First-principles data

clean Si0.25Ge0.75(001)-2×1, band of the Si-P stretch of PH2 bonded to Si (mixed with the motion of the slab's own bonds; one mode per cell) at the reacting site after the step PH3(g) → PH2* + H* (at the two atoms of one dimer (bare Si and bare Si)), 2.5 nm² cell
functional: rev-vdW-DF2
remark: the product may have lower forms
mean length of the stretching bonds: 2.287 Å

amorphous 1:2:1 indium-gallium-zinc oxide, O atom (neighbours Ga at 1.82 Å (which has 4 O), Ga at 1.85 Å (4 O), Zn at 1.97 Å (4 O)), defect-free, quenched sample 5, 1 eV broadening, energy scale calibrated to ZnO's measured peak
functional: LAK with a full core hole on r²SCAN geometries
remark: such values missed their lab check; a learned potential made the glass
onset of the O K-edge absorption (where the cross-section reaches 0.25 Mb): 532.23 eV
centroid of the O K-edge absorption (over 528 to 548 eV): 539.01 eV
peak energy of the O K-edge absorption (1st of 3 peaks): 534.7 eV
peak energy of the O K-edge absorption (2nd of 3 peaks): 537.4 eV
peak energy of the O K-edge absorption (3rd of 3 peaks): 547.4 eV

gas-phase dissociation Pt(CO)2(NMe3) → Pt(CO)(NMe3) + CO
functional: PBE0-D3(BJ)//ωB97X-D3(BJ)
remark: not checked against measurements
bond dissociation energy at 0 K: 0.83 eV

first transition state of silicon wet etching by HF2⁻, modelled as aqueous cleavage of the Si-Si bond of the cluster Si(OH)3-SiH2F, 3 further explicit waters, etchant at 1 mol/L, associative path; at this point: Si-F forms
functional: B3LYP-D4/C-PCM
Si-Si distance (bond to the leaving group): 2.337 Å
magnitude of the imaginary frequency: 90 cm-1
Si-F distance (forming bond): 2.099 Å
angle between the forming bond and the bond to the leaving group: 78 degrees

fluorinated monoclinic HfO2(-111), with 18.3 F per nm², C atom (bonded to 3 H and N; one of 6 alike) of intact adsorbed ZrCp(NMe2)3, coverage 0.76 per nm²
functional: PBEsol ΔSCF on r²SCAN+rVV10 geometries
remark: its lab check passed, but had no case like this; the surface is metastable, as it has a lower form; partly dissociated, with a bond stretched by over 18%; a bond of the surface opens
core-level C 1s binding energy (from the vacuum level of the adsorbate-free surface, calibrated to one measured line): 292.07 eV

HfO2 (polar orthorhombic, No. 29) doped with Al and Nb on 6.25% and 6.25% of the cation sites respectively, (001) film at 0% biaxial strain, one quasi-random Hf28Al2Nb2O64 cell, uniform polarization reversal with the polar and spacer layers swapping roles
functional: HSE06 on r²SCAN+rVV10 geometries
remark: not checked against measurements; may be too low, as this method's own top may lie elsewhere
switching barrier: 33.7 meV per formula unit

amorphous Ga-Zn oxide (Ga:Zn = 1:5), Zn atom (bonded to 4 O; 2.62 Å from the defect) at interstitial H (charge +1; as a hydroxyl; nearest metals Zn at 2.4 Å, Zn at 2.5 Å, Zn at 2.5 Å, Zn at 2.6 Å and Zn at 2.6 Å)
functional: r²SCAN
remark: not checked against measurements; a learned potential made the glass; without the cell's charged background, about 0.2 eV higher per unit of positive charge; with the core hole its sign may differ
initial-state Zn 1s binding-energy shift (relative to its element's mean in the defect-free film): -0.18 eV
initial-state Zn 1s binding-energy shift (relative to the same atom without the defect): 0.23 eV

alpha-Al2O3 (R-3c), Ge on Al's site next to N on O's site, charge +1, spin 1/2, about C1 symmetry, nucleus: O with 4 Al at 1.86 to 2.05 Å, 2.7 Å from the atom with the most spin, mean of 2 alike
functional: HSE06
isotropic ¹⁷O hyperfine coupling a: -12.9 MHz
axial ¹⁷O hyperfine coupling b (A∥ = a + 2b): -7.52 MHz
quadrupole coupling eQVzz/h of ¹⁷O: 2.39 MHz
field-gradient asymmetry η: 0.56
net spin on the atom (in its Voronoi cell): 0.042 electrons
net s spin on the atom (in its PAW sphere): 0.002 electrons

alpha-cristobalite SiO2 (101) surface carrying 4.9 × 10¹⁴ single silanols/cm², band of the antisymmetric Mo-Cl stretch of Cl bonded to Mo (the higher in wavenumber of 2 such; one mode per cell) at the reacting site before the step O-MoCl4* + AlEt3 → O-MoEtCl3* + AlEt2Cl (earlier: MoCl5 binds at O-H and loses Cl as HCl), 1.6 nm² cell
functional: PBEsol
remark: such values missed their lab check in r2SCAN+rVV10
harmonic wavenumber: 435 cm-1

SiMe3Cl adsorbed on fluorinated MgO(111), with 13.1 bridging F per nm², coverage 1.09 per nm², intact
functional: r²SCAN+rVV10
deformation energy of the surface: 0.00 eV
deformation energy of the adsorbate: 0.00 eV
interaction energy of the deformed adsorbate and surface: -0.29 eV
nonlocal dispersion term of the adsorption energy: -0.24 eV

rhodium aluminide (RhAl) (Pm-3m), calcium diffusion by exchange with a vacancy, on Rh's site, paired with a vacancy of Rh
functional: PBEsol on r²SCAN geometries
remark: not checked against measurements; may not be converged with the cell's size
solute-vacancy binding energy (positive if they attract): 0.26 eV

(100)-oriented Si0.5Ge0.5 with a bare surface (tilted dimers, p(2×2) superstructure), C atom (bonded to 2 H, O and C) of intact adsorbed EtOH, coverage 0.82 per nm²
functional: r²SCAN ΔSCF on r²SCAN+rVV10 geometries
remark: not checked against measurements; one random arrangement of the alloy
initial-state part of the C 1s shift (relative to C bonded to 2 H, O and C in gaseous EtOH): 2.03 eV

low-density amorphous InGaZnO4 (5.24 g/cm³) with one O atom replaced by F, at an O site originally bonded to Ga at 1.81 Å, Ga at 1.86 Å, Zn at 2.00 Å
functional: DD-PBE0
remark: a learned potential made the glass; not checked against measurements; one site in one model
Fermi level, counted upwards from the conduction band minimum, at which the ion takes two electrons and parts into a neutral O vacancy and a distant ion (charge +1): -0.04 eV

rutile SnO2 (P42/mnm), Pd on Sn's site, charge +1, spin 1/2, about C2v symmetry, nucleus: Sn with 6 O at 2.06 to 2.13 Å, 4.84 Å from the atom with the most spin
functional: PBEsol on HSE06 geometries
net spin on the atom (in its Voronoi cell): 0.000 electrons

pristine (0001) facet of β-phase Si3N4, C atom (in C5H5Mg; bonded to H and 2 C, and to N of the surface) of reacted MgCp2 (split into C5H5Mg (on N and Si) and C5H5 (on Si)), coverage 0.67 per nm²
functional: HSE06 ΔSCF on r²SCAN+rVV10 geometries
remark: not checked against measurements; the surface is metastable, as it has a lower form; other products may be lower
core-level C 1s binding-energy shift (relative to C bonded to H, 2 C and Mg in gaseous MgCp2): 1.65 eV

adsorbed H2 on Ru(0001) with preadsorbed NH at 9.8 per nm², 1.02 nm² cell
functional: rev-vdW-DF2
remark: this method missed its lab check on clean surfaces; it may split as it lands; it binds differently on the clean surface
change in adsorption energy from the clean surface (positive if weaker): 0.42 eV

dissociation of adsorbed IrF6 into adsorbed IrF5 and F on CO-precovered Ir(111) (5.8 CO per nm²), 1.03 nm² cell
functional: harmonic transition-state theory on rev-vdW-DF2
remark: this method missed its lab check on clean surfaces' barriers; may be too fast, as any rise to the separated fragments isn't counted
log10 of the forward rate constant in s⁻¹ (200 °C): 11.6
log10 of the forward rate constant in s⁻¹ (300 °C): 11.9
log10 of the forward rate constant in s⁻¹ (400 °C): 12.0
log10 of the reaction probability per collision from the gas (300 °C, if the layer doesn't block it): 0.0

Ti5Si3 (P63/mcm), C trapped at a vacancy of Si
functional: PBEsol on rescaled r²SCAN geometries
remark: not checked against measurements
log10 of the vacancies per host atom needed to trap half of the C (100 °C): -4.4
log10 of the vacancies per host atom needed to trap half of the C (400 °C): -3.0
log10 of the vacancies per host atom needed to trap half of the C (800 °C): -2.3

Ge(100)-(2×1), with one F on each dimer atom, etch step (*Ge)2GeF2 + H2O(g) → (*Ge)GeF2(OH) + *GeH (H2O breaking the Ge-Ge back bond; once the site has reacted with 1 F2), 1.28 nm² cell
functional: HSE06-D3(BJ)//r²SCAN+rVV10
remark: its k-points omit Γ, so the gap may be too wide
theoretical gap of the thin slab with its surface states (before the step): 1.75 eV
highest occupied level of the slab (before the step, relative to vacuum): -7.62 eV
lowest unoccupied level of the slab (before the step, relative to vacuum): -5.87 eV
theoretical gap of the thin slab with its surface states (at the transition state): 1.78 eV
theoretical gap of the thin slab with its surface states (with the products adsorbed): 1.84 eV

N(CH3)2 loss from surface-bound Al(N(CH3)2), with both fragments remaining adsorbed, on Al/Ru-terminated RuAl(110)
functional: optB88-vdW//rev-vdW-DF2
remark: the same calculation in rev-vdW-DF2 missed its lab check
activation barrier from the adsorbed reactant: 0.81 eV

first intermediate in the aqueous cleavage of the Si-O bond of Si(OH)3-OHf(OH)3 (a cluster model of a silicate of Hf) by H3PO4, 3 further explicit waters, etchant at 1 mol/L, associative path; at this point: adduct
functional: ωB97M-V/SMD//B3LYP-D4
Si-O Wiberg bond order (bond to the leaving group): 0.77
intrinsic atomic orbital charge on the central Si: 1.87 e
intrinsic atomic orbital charge on the leaving O: -0.97 e

baddeleyite (zirconium oxide), germanium-gallium pair (GeZr–GaZr), charge -1, atom: O with 1 Ge at 1.88 Å and 2 Zr at 2.20 to 2.22 Å, 1.9 Å from the defect
functional: HSE06 ΔSCF on r²SCAN geometries
remark: such values missed their lab check
core-level O 1s binding-energy shift (relative to the same site in the perfect crystal): -0.31 eV
core-level O 1s binding-energy shift (relative to the mean over O's sites in the perfect crystal): -0.06 eV

reaction CH3OH* → CH3* + OH* on Mo(110) precovered with 1.1 PhMe per nm², 1.75 nm² cell
functional: harmonic transition-state theory on RPBE//rev-vdW-DF2
remark: any barrier to entering the layer is left out
log10 of the reaction probability per collision from the gas (300 °C, if the layer doesn't block it): -9.2

aqueous complexation reaction [Sn(H2O)5]2+ + NH2OH = [Sn(NH2OH)(H2O)4]2+ + H2O, ligand, in any protonation state: hydroxylamine
functional: r²SCAN-D4/SMD//B3LYP-D4 with no outer waters
remark: the same calculation in ωB97M-V/SMD missed its lab check; the method's mean absolute error on like measurements is 10.1 log units
log10 of the binding constant at 25 °C: 5.4